Crystal	Space group	Case	Theory	Remark	Result
AlGa₂As₃	Cc, No. 9	(010) slab, 10.4 Å thick film	MACE-MPA-0 (machine-learned potential)	-	specific surface energy 0.56 J/m^2
L12 Ir₃Ti	Pm3̄m, No. 221	(311) slab, 3.5 Å thick film	r2SCAN+SOC	-	workfunction 4.65 eV
Al₇Co₂Fe₂	C2/m, No. 12	(100) slab, 8.9 Å thick film	HSE06	doubtful: it includes the strain energy of another functional's geometry	specific surface energy 1.91 J/m^2
CdGePAs	Cc, No. 9	(010) slab, 12.4 Å thick film	N12	doubtful: it includes the strain energy of another functional's geometry	specific surface energy 0.53 J/m^2